First-principles data

When Mo(CO)6 adsorbed on a full inhibitor layer of N,N-dimethylaniline (bound by PhNMe2 → C8H10N* + ½ H2; 2.2 per nm²) on bare (100) face of TiN (1.78 nm² surface unit cell, gas-phase pressure of 10 Pa) is calculated with transition-state theory on rev-vdW-DF2//r²SCAN+rVV10 (remark: not checked against measurements; with estimated vibrations), the log10 of the equilibrium fractional coverage by the intact molecule, ignoring reactions (250 °C) is -9.5.
We ran transition-state theory on rev-vdW-DF2//r²SCAN+rVV10 on the reaction Ru(tmm)(CO)3 → Ru(CO)3* + tmm* (Ru(tmm)(CO)3 = tricarbonyl(trimethylenemethane)ruthenium) at a full inhibitor layer of benzenethiol (bound by PhSH → C6H5S* + ½ H2; 5.4 per nm²), less one molecule per cell, on bare copper(111) (1.48 nm² surface unit cell, gas-phase pressure of 10 Pa) (remark: not checked against measurements; a lower path may exist; from a constrained structure, not a true saddle; includes a rearrangement of the surface; the inhibitors move aside, over an unknown barrier; the top may be a constrained point on the way into the layer; with estimated vibrations) and found that its log10 of the rate constant of the reaction from the adsorbed state in s⁻¹ (250 °C) is -29.3 and its log10 of the reaction probability per collision (250 °C) is -44.5.
We ran optB88-vdW//r²SCAN+rVV10 on the reaction [C4H9S]* + WF6 → F* + [C4H9S]WF5* at a full inhibitor layer of butanethiol (bound by BuSH → C4H9S* + ½ H2; 6.1 per nm²), less one molecule per cell, on bare W(110) (1.48 nm² cell) (remark: not checked against measurements; from a constrained structure, not a true saddle; the reference layer relaxed to a lower form) and found that its transition-state energy (relative to the separated reactants) is -0.92 eV and its activation barrier (from the adsorbed state) is 0.83 eV.
When the reaction Ru(tmm)(CO)3 → C7H5O3Ru* + H* (by C-H scission; Ru(tmm)(CO)3 = tricarbonyl(trimethylenemethane)ruthenium) on bare Ta(110) (1.23 nm² cell, gas at 10 Pa) is calculated with transition-state theory on optB88-vdW//r²SCAN+rVV10 (remark: r2SCAN+rVV10 missed its lab check on sticking probabilities), the log10 of the reverse rate constant in s⁻¹ (250 °C) is 2.3 and the log10 of the reaction probability per collision (250 °C) is 0.0.
When the reaction Ru(dmbd)(CO)3 → Ru(dmbd)(CO)2* + CO (Ru(dmbd)(CO)3 = tricarbonyl(2,3-dimethylbutadiene)ruthenium) on bare amorphous HfO2 surface (1.19 nm² surface unit cell, gas-phase pressure of 10 Pa) is calculated with transition-state theory on ωB97M-V//r²SCAN+rVV10 (remark: r2SCAN+rVV10 missed its lab check on sticking probabilities; a lower path may exist; one patch of a glass that a learned potential made), the Arrhenius activation energy of the reaction from the adsorbed state (250 °C) is 1.48 eV, the log10 of the rate constant of the reaction from the adsorbed state in s⁻¹ (250 °C) is -2.1, the log10 of the reverse rate constant in s⁻¹ (250 °C) is 7.0 and the log10 of the reaction probability per collision (250 °C) is -8.8.
When the reaction O-H* + MoO2(acac)2 → O-MoO2(acac)* + Hacac (MoO2(acac)2 = bis(acetylacetonato)dioxomolybdenum) at a full inhibitor layer of (dimethylamino)trimethylsilane (bound by SiMe3(NMe2) + H* → SiC3H9* + C2H7N; 2.7 per nm²), less one molecule per cell, on non-crystalline Al2O3 with 7.2 surface OH groups per square nanometer (1.11 nm² surface unit cell, gas-phase pressure of 10 Pa) is calculated with transition-state theory on r²SCAN+rVV10 (remark: not checked against measurements; crowded by its periodic images; one patch of a glass that a learned potential made; the slab has a lower form; with estimated vibrations), the Arrhenius activation energy of the reaction from the adsorbed state (250 °C) is 0.99 eV, the log10 of the prefactor of the reaction from the adsorbed state in s⁻¹ (250 °C) is 13.1 and the log10 of the rate constant of the reaction from the adsorbed state in s⁻¹ (250 °C) is 3.5.
When H2 adsorbed on methylated amorphous SiO2 (a model of SiOCH), with 2.8 Si-CH3 and 1.4 OH per nm², carrying the product of O-H* + Ru(acac)2(CO)2 → O-Ru(acac)(CO)2* + Hacac (1.45 nm² cell, gas at 10 Pa) is calculated with transition-state theory on ωB97M-V//r²SCAN+rVV10 (remark: not checked against measurements; one patch of a glass that a learned potential made; the slab may have a lower form), the log10 of the equilibrium fractional coverage by the intact molecule, ignoring reactions (250 °C) is -6.3.
We ran rev-vdW-DF2//r²SCAN+rVV10 on the reaction Hf(NMe2)4 → C8H23HfN4* + H* (by C-H scission; Hf(NMe2)4 = tetrakis(dimethylamido)hafnium) at a full inhibitor layer of butanethiol (bound by BuSH → C4H9S* + ½ H2; 6.5 per nm²), less one molecule per cell, on bare (110) face of NiAl (cell footprint 0.92 nm²) (remark: not checked against measurements; a lower path may exist; a surface atom is drawn up, over an unknown barrier; from a constrained structure, not a true saddle; the reference layer relaxed to a lower form) and found that its transition-state energy (relative to the separated reactants) is 3.94 eV, its activation barrier (from the adsorbed state) is 4.68 eV and its shift of the transition-state energy by the inhibitor (inhibited less uninhibited surface, each at its best site) is 5.07 eV.